MgZn₃Se₄ (space group #215), Mo_Zn center, atomically ordered alloy by r2SCAN -> Bader charge of the Mo atom in charge state +2 1.31 e, Bader charge of the Mo atom in charge state +1 1.18 e, Bader charge of the Mo atom in charge state -1 0.67 e
Al₈SbAs₇ (space group #216), Moᵢ center, atomically ordered alloy by r2SCAN -> Bader charge of the Mo atom in charge state +2 0.20 e, Bader charge of the Mo atom in charge state +1 -0.14 e, Bader charge of the Mo atom in charge state 0 -0.46 e